Calculations on gaseous Ga2Br6 (from the crystal with space group P21/c, 2 formula units per primitive cell) with rev-vdW-DF2 yield a total dipole moment μ_tot of 0.00 D and a mean r(Ga–Br) of 2.385 Å.
Calculations on gaseous Ir(C5Me5)(C6H6) (from the crystal with space group P-1, 4 formula units per primitive cell) with rev-vdW-DF2 yield a total dipole moment μ_tot of 2.53 D and a mean r(Ir–C) of 2.194 Å.
With rev-vdW-DF2, we obtain for gaseous Al(C2H6Se)Cl3 (C2H6Se has SMILES C[Se]C) (from the crystal with space group Pbcm, 4 formula units per primitive cell) a total dipole moment μ_tot of 6.31 D, a smallest harmonic vibrational wavenumber ν̃_min of 36 cm-1, a mean r(Al–Cl) of 2.123 Å and a mean r(Al–Se) of 2.533 Å.
Calculations on gaseous MoCl5(NiPr2) with PBE0-D3(BJ) yield a molecular dipole of 6.82 D, a HOMO energy level of -7.96 eV, a theoretical HOMO/LUMO gap, ΔEH-L of 2.99 eV, an E_ZPVE of 534.3 kJ/mol, a standard entropy S° at 298 K of 583 J/(mol K) and a harmonic ν̃ of the most intense IR band of 368 cm-1.
With scalar-relativistic r2SCAN, we obtain for the Zn–In pair (neutral atoms, isolated) (lowest electronic state found, positive if the In end is positive) a dipole moment at a separation of 1.3 Å of 0.10 D, a dipole moment at a separation of 1.4 Å of 0.07 D, a dipole moment at a separation of 1.5 Å of 0.00 D, a dipole moment at a separation of 1.6 Å of -0.11 D, a dipole moment at a separation of 1.8 Å of -0.21 D and a dipole moment at a separation of 2 Å of -0.25 D.
With PBE0-D3(BJ), we obtain for gaseous Co(dmamp)3 (dmamp: 1-dimethylamino-2-methyl-2-propoxo) (remark: a ground state's spin is unsure) a molecular dipole of 0.81 D, a HOMO energy level of -5.94 eV, a theoretical HOMO/LUMO gap, ΔEH-L of 3.92 eV, an E_ZPVE of 1578.2 kJ/mol, a standard entropy S° at 298 K of 817 J/(mol K) and a harmonic ν̃ of the most intense IR band of 3007 cm-1.
With rev-vdW-DF2, we obtain for gaseous Ni(C8H16N3S2)2 (C8H16N3S2 has SMILES CCN(CC)C([S-])=NC(=S)N(C)C) (from the crystal with space group P21/c, 2 formula units per primitive cell) a total dipole moment μ_tot of 0.00 D and a mean r(Ni–S) of 2.158 Å.
With ωB97M-V without VV10//ωB97X-D3(BJ), we obtain for gaseous PPhCl2 (name: dichloro(phenyl)phosphine) a μ_tot of 2.82 D.
With ωB97M-V without VV10//ωB97X-D3(BJ), we obtain for gaseous AsPhCl2 (name: dichloro(phenyl)arsine) a μ_tot of 3.12 D.
With scalar-relativistic r2SCAN, we obtain for the B–Ne pair (neutral atoms, isolated) (lowest electronic state found, positive if the Ne end is positive) a dipole moment at a separation of 1.2 Å of 4.11 D, a dipole moment at a separation of 1.3 Å of 3.78 D, a dipole moment at a separation of 1.4 Å of 3.38 D, a dipole moment at a separation of 1.5 Å of 2.95 D, a dipole moment at a separation of 1.6 Å of 2.52 D and a dipole moment at a separation of 1.8 Å of 1.72 D.
Calculations on gaseous GeCl3(NMe2) with PBE0-D3(BJ) yield a molecular dipole of 2.66 D, a HOMO energy level of -7.30 eV, a theoretical HOMO/LUMO gap, ΔEH-L of 5.75 eV, an E_ZPVE of 228.1 kJ/mol, a standard entropy S° at 298 K of 425 J/(mol K) and a harmonic ν̃ of the most intense IR band of 3000 cm-1.
With ωB97X-D3(BJ), we obtain for gaseous PtF5 a μ_tot of 1.74 D.